First-principles data

Crystal & Space group & System & Method & Remark & Result \\
\hline
tetragonal VFe4Al3 & P4/mmm & Co_{Fe} defect (14-fold site), 1 in 16 & DFT (PBEsol) & doubtful & net spin magnetization integrated over the cell 4.901 μ_B \\
orthorhombic ordered In0.25Al0.75N & Amm2 & V_{Al}^{0} defect (site 2 of 2), 32-atom cell & AM05 & - & net spin magnetization integrated over the cell 3.001 μ_B; largest local magnetic moment (spin contribution) 0.491 μ_B \\
wurtzite-derived magnesium germanium nitride & - & Bi_{Mg} defect, 12.5% Bi & DFT (PBEsol) & - & net spin magnetization integrated over the cell 1 μ_B; largest local magnetic moment (spin contribution) 0.169 μ_B \\
tetragonal ordered Mg0.5Hg0.5S & I-42d & V_{Mg}^{0} defect, 40-atom cell & DFT (r2SCAN) & - & net spin magnetization integrated over the cell 1.953 μ_B; largest local magnetic moment (spin contribution) 0.230 μ_B \\
Ni3In & P63/mmc & Si substituting for Ni, 1 in 18 & r2SCAN+rVV10 & doubtful & net spin magnetization integrated over the cell 0.000 μ_B \\
SbSe2 & - & Bi_{Se} defect (3-fold site) in a sheet, 1 in 48 & DFT-LDA & - & net spin magnetization integrated over the cell 1 μ_B; largest local magnetic moment (spin contribution) 0.220 μ_B \\
hexagonal MgMoN2 & P6_3/mmc & La_{Mo} defect, 1 in 8 & DFT (PBEsol) & doubtful & net spin magnetization integrated over the cell 0.435 μ_B; largest local magnetic moment (spin contribution) 0.085 μ_B \\
Y2LuAlO6 & R-3 & neutral H interstitial, 30-atom cell & DFT (PBEsol) & - & net spin magnetization integrated over the cell 0.938 μ_B; largest local magnetic moment (spin contribution) 0.113 μ_B \\
tetragonal MnAgIn2Te4 & I-42m & Mo_{Mn} defect, 1 in 4 & hybrid DFT (HSE06) & - & net spin magnetization integrated over the cell 17.75 μ_B; largest local magnetic moment (spin contribution) 4.582 μ_B \\
cubic KBaSb & F-43m & Te_{Sb} defect, 1 in 8 & DFT (PBEsol) & doubtful: the moment doesn't fit the electron count, so bands are partly filled on this k-mesh & net spin magnetization integrated over the cell 0.750 μ_B; largest local magnetic moment (spin contribution) 0.021 μ_B \\
orthorhombic TiSi3O8 & Pmmm & V_{Si}^{0} defect (site 1 of 3), 36-atom cell & DFT (PBEsol) & doubtful: the moment doesn't fit the electron count, so bands are partly filled on this k-mesh & net spin magnetization integrated over the cell 3.184 μ_B; largest local magnetic moment (spin contribution) 0.375 μ_B \\
rhombohedral ScVCr2O6 & R3 & Zn_{Cr} defect (site 1 of 2), 1 in 8 & DFT-LDA & - & net spin magnetization integrated over the cell 14 μ_B; largest local magnetic moment (spin contribution) 2.606 μ_B \\